Computed values

## an isolated pair of neutral Be and Re atoms, lowest electronic state found, head-on collision, by centre-of-mass energy
scalar-relativistic PBE0 results
remark: not checked against measurements
r_min at 300 eV: 0.581 Å
r_min at 1000 eV: 0.388 Å
r_min at 3000 eV: 0.2482 Å

## AlClI(a) → AlI(a) + Cl(a) on CoAl(110)-Al/Co
rev-vdW-DF2 results
remark: the barrier may be far too high, as the path may not begin at the reactant's lowest pose
d(Al–Cl) at the transition state for the bond being cleaved: 2.58 Å
modulus of the imaginary harmonic frequency of the transition structure on a rigid slab: 61 cm-1
net charge on the adsorbate at the saddle point (Bader partitioning): 0.16 e
ZPE(TS) − ZPE(reactant state): -0.01 eV

## 4H-SiC [P63mc, no. 186], Pd_Si center, lowest-energy structure taken separately for each charge
HSE06 results
remark: not checked against measurements
ε(+1/0) − E_VBM at ΔV/V = -1.5% (hydrostatic): 1.024 eV
ε(+1/0) − E_VBM at ΔV/V = +1.5% (hydrostatic): 0.988 eV
thermodynamic transition level ε(+1/0) relative to the valence band maximum under -2% biaxial strain in the (001) plane: 1.047 eV
thermodynamic transition level ε(+1/0) relative to the valence band maximum under +2% biaxial strain in the (001) plane: 0.802 eV
(+1/0) charge transition level above the VBM at -1% strain under uniaxial stress along [100], most favorable defect orientation: 0.916 eV
(+1/0) charge transition level above the VBM at +1% strain under uniaxial stress along [100], most favorable defect orientation: 0.902 eV

## Ag at the coincidence interface of Cu(111) with cubic (3C) SiC(111) terminated by Si, minimum-energy site, areal solute density 1/0.72 nm⁻², commensurate 13:9 surface cells, θ = 13.9°, ε(SiC) = -1.4%, -1.4%
r2SCAN results
remark: an idealized interface, with no sites tried inside the SiC
distance from the Ag solute to the nearest Cu atom: 2.57 Å
q_Bader of the Ag solute: -0.16 e
local magnetic moment of the Ag solute from Hirshfeld analysis: 0.00 μB
V_Vor(Ag solute): 12.6 Å^3

## polar Pca2₁ phase of ZrO2 with 25 cat.% Sn, no applied stress, one quasirandom Zr24Sn8O64 supercell, lowest-energy route found for polarity inversion of 32 f.u., path unconstrained
LDA results
remark: not checked against measurements; its saddle is one of uniform reversal
activation barrier for ferroelectric switching: 17.8 meV per formula unit

## aqueous equilibrium [CeF5(H2O)2]⁻ + F⁻ ⇌ [CeF6]²⁻ + 2 H2O
ωB97M-V/C-PCM//B3LYP-D4 with no outer waters results
remark: the same calculation in ωB97M-V/SMD missed its lab check
base-10 logarithm of the binding constant K at 25 °C: 15.3

## gaseous CoCl2(py), py: pyridine
ωB97M(2)//PBE0-D3(BJ) results
quartet-to-broken-symmetry-doublet energy difference: 66.2 kJ/mol

## aqueous conversion of H3PO4 and SiF2(OH)(NHSiH3) into SiH3(NH2) and SiF2(OH)(OP(O)(OH)2), 1 M undissociated species in pure water, implicit solvent only
DLPNO-CCSD(T)/CBS//B3LYP-D4 plus ωB97M-V/SMD solvation results
remark: checked against only a few measurements
ΔG at 25 °C: -12.9 kJ/mol